Within DFT (r2SCAN), trigonal Mn₁₁Pb₂As₆ (P3̄m1, #164) is found to have a bulk modulus K of 59 GPa.

triclinic Cs₅CBr₄ (P1̄, #2) was studied in hybrid DFT (HSE06), where its theoretical band-gap energy equals 3.52 eV.

orthorhombic Li₂PtO₂ (Immm, #71) was studied in DFT (r2SCAN), where its mass density equals 7.66 g cm⁻³, its decomposition energy (negative if stable) equals 27 meV per atom and its cohesive energy equals 4.37 eV per atom.

Within hybrid DFT (HSE06), orthorhombic V₂SiO₄ (Imma, #74) is found to have a theoretical band-gap energy of 2.89 eV.

rhombohedral Cu₂FeRh₃O₇ (R3m, #160) was studied in r2SCAN+U, where its bulk modulus K equals 198 GPa.

tetragonal MnAl₄N₅ (I4̄, #82) was studied in DFT (r2SCAN) (remark: the magnetic order is undecided), where its net magnetization equals 0.40 μB per atom.

trigonal InAlTeS (P3m1, #156) was studied in optB86b-vdW, where its theoretical band-gap energy equals 0.00 eV.

cubic Mn₂BeAl (F4̄3m, #216) was studied in DFT (r2SCAN), where its average volume per atom equals 12.4 A^3/atom.

orthorhombic SrAgAuGe (Pmm2, #25) was studied in DFT (r2SCAN), where its average volume per atom equals 23.2 A^3/atom.

Within r2SCAN+rVV10, orthorhombic VSb₃S₆ (Pmn2₁, #31) is found to have a mass density of 4.40 g cm⁻³, a decomposition energy (negative if stable) of 41 meV per atom and a cohesive energy of 3.69 eV per atom.

Within r2SCAN+rVV10, monoclinic GeSiS (P2, #3) is found to have an average volume per atom of 21.5 A^3/atom.

Within DFT (r2SCAN), cubic LiMn₂Al (F4̄3m, #216) is found to have a bulk modulus K of 60 GPa.